First-principles data

silicon carbide (Pmma), (100) face, thickness t = 6.0 Å by PBEsol => mean density of states in a window of roughly ±0.2 eV centred on EF 0.202 states/eV per atom
Sn2CGe (P-4m2) by PBE => a-axis length 3.964 Å, unit-cell parameter c 5.749 Å
CdHg5SeS5 (Pm) by Stillinger-Weber (force field) => mean atomic volume 25.5 Å^3/atom
GaAl3P3As (Cm) by PET-MAD-S 1.6 (machine-learned potential) => mean atomic volume 21.0 Å^3/atom
Ti2NCl (P-3m1) by PBE => mean density of states in a window of roughly ±0.2 eV centred on EF 0.715 states/eV per atom, mean Fermi velocity ⟨vF⟩ 1.966 10⁵ m/s
1T-TiSe2 (P-3m1), sheet, 3 layers by PBE+D3(BJ) => mean density of states in a window of roughly ±0.2 eV centred on EF 0.294 states/eV per atom
B2 cobalt aluminide (Pm-3m), (110) face, thickness t = 3.9 Å by PET-OMat-S (machine-learned potential) => E_surf 2.12 J/m^2
C15 HfV2 (Fd-3m), Hf_V⁰ defect, vanadium-rich, 24 atoms/cell by PBEsol => formation energy 0.60 eV